Task: estimate the r²SCAN result for a (1 0 -1)-oriented Fe3ZnSb8 surface (space group P2/m).
Answer: work function 4.6 eV

Q: What does r2SCAN+rVV10 give for a (10-10)-oriented Ti4SiN3 surface (space group P63/mmc)?
A: The work function is 3.3 eV.

Task: estimate the r2SCAN+rVV10 result for the (01-13) surface of Sc3C (space group P-3m1).
Answer: work function 3.1 eV

Task: estimate the r2SCAN+rVV10 result for a (1 3 0)-oriented Y2Zn5Si surface (space group Cmcm).
Answer: work function 3.8 eV

Task: estimate the r²SCAN result for a (1 1 3)-oriented Pd6Ag3Ge surface (space group P21/m).
Answer: work function 4.8 eV

Task: estimate the r2SCAN+rVV10 result for a (1 1 0)-oriented L10 PdZn surface.
Answer: work function 4.5 eV

Q: What does r²SCAN give for a (01-12)-oriented Sr2Ca2Al15 surface (space group R-3m)?
A: The work function is 3.4 eV.

Q: What does r2SCAN+rVV10 give for the (110) surface of AuSn3Se2 (space group I4/mmm)?
A: The work function is 4.2 eV.

Q: What does r²SCAN give for a (0 0 1)-oriented Mn2FeGa3 surface (space group Cmce)?
A: The work function is 4.6 eV.

Task: estimate the r²SCAN result for a (3 3 1)-oriented Heusler Cu2ZrAl surface.
Answer: work function 3.9 eV

Task: estimate the r²SCAN result for a (1 1 6)-oriented TiCo2Al5 surface (space group I4/mmm).
Answer: work function 4.3 eV

Task: estimate the r²SCAN result for a (10-11)-oriented Ba6Pt2Zn surface (space group P-31m).
Answer: work function 2.4 eV

Q: What does r²SCAN give for a (1 1 0)-oriented YSc4O surface (space group Cmcm)?
A: The work function is 2.9 eV.

Task: estimate the r²SCAN result for a (1 0 3)-oriented LaAg2Al2 surface (space group P4/nmm).
Answer: work function 3.8 eV

Task: estimate the r²SCAN result for the (101) surface of Sc3InO2 (space group Pmmn).
Answer: work function 3.5 eV

Q: What does r²SCAN give for a (1 0 0)-oriented Nd3Ni2Sn7 surface (space group Cmmm) (NM calculation)?
A: The work function is 4.0 eV.